Simulation summary

DFT (PBE) run on tetragonal Ba₂TiSnO₆ [#123] finished: volume = 13.8 Å³/atom
SevenNet-l3i5 (machine-learned potential) run on orthorhombic HfGeSi₂O₈ [#44], at 10 GPa finished: volume = 9.2 Å³/atom
DFT (PBEsol) run on trigonal ordered ZnS₀.₅Se₀.₅ [#156], under biaxial strain of +2.4% in the (0001) plane finished: volume = 21.5 Å³/atom
DFT (PBEsol) run on tetragonal HfVO₄ [#119], AFM, alternating (001) planes finished: volume = 12.2 Å³/atom